DFT results

HSE06 hybrid DFT predicts that H-decorated O vacancy near the interface of amorphous HfO2 on amorphous In2O3 (a-In2O3 side of interface 1, d = 1.3 Å) (remark: one site in one model; one charge is only metastable; the glass itself may hold the carrier; the passivant doesn't stay bonded at the defect; its depth differs with its charge; this method missed its lab check) has a +3/+1 CTL referenced to the VBM of amorphous In2O3 of 2.85 eV.